Calculated properties

With BEEF-vdW on rev-vdW-DF2 geometries, we obtain for an ordered monolayer of the carboxylic acid C7H5F9O2 (R-COOH → RCOO* + ½ H2, R = 1H,1H,2H,2H-perfluorohexyl) on unmodified nickel (111) (coverage 2.75 molecules nm⁻², 1 per surface cell) (remark: not checked against measurements; uncertain by about 0.2 μB) a change in spin moment of the ferromagnetic slab upon adsorption of 0.1 μB per molecule.
With rev-vdW-DF2, we obtain for an ordered monolayer of the thiol C12H26S (R-SH → RS* + ½ H2, R = dodecyl) on bare Co(0001) (4.76 molecules per nm², 1 per cell) (remark: not checked against measurements; uncertain by about 0.2 μB) a change in spin moment of the ferromagnetic slab upon adsorption of -0.7 μB per molecule.